Formula; Symmetry; Functional; Calculated bandgap [eV]
Nb₄GeC₂S; P6̄m2; r2SCAN meta-GGA; 0.00